According to r2SCAN, cubic TaC has a lowest plasmon of 11.77 eV.